First-principles data

Q: What does rev-vdW-DF2 give for K2HfBr5I (I4mm)?
A: The atomic volume is 33.8 Å3/atom.

Task: estimate the rev-vdW-DF2 result for Hf2Sn3Se10 (C2/m).
Answer: formation energy -0.70 eV/atom

Q: What does r2SCAN give for TiPtAl2 (P21/m)?
A: The volumetric mass density is 8.120 g/cm³, the mean nearest-neighbour distance is 2.687 Å, the unit cell dimension a is 5.011 Å, the cell parameter along the b axis is 4.461 Å, the length of lattice vector c is 5.433 Å and the conventional unit-cell parameter β is 90.56 °.

Q: What does HSE06 give for Na2LiPSe4 (I-4)?
A: The computed lowest direct band-gap energy E_dir is 2.473 eV, the harmonic mean of the directional hole effective masses is 0.922 m_0 and the median energy of optical transitions is 6.814 eV.

Task: estimate the rVV10 result for GaSb5Te9 (P3m1).
Answer: atomic volume 33.2 Å3/atom

Task: estimate the r2SCANh result for germanium diselenide (I-42d) (at a pressure of 4 GPa).
Answer: computed lowest direct band-gap energy E_dir 2.623 eV
Measurements on GeSe2 (P21/c) at ambient pressure find a band gap of 2.5 eV (crystalline).

Q: What does PBEsol give for thortveitite-type scandium pyrogermanate (C2/m) (remark: doubtful)?
A: The harmonic mean of the directional hole effective masses is 2.453 m_0.

Task: estimate the PET-OMAD-S (machine-learned potential) result for TiNbMoAl2 (P-1) (uniaxial strain ε = +1% along [001]).
Answer: atomic volume 15.9 Å3/atom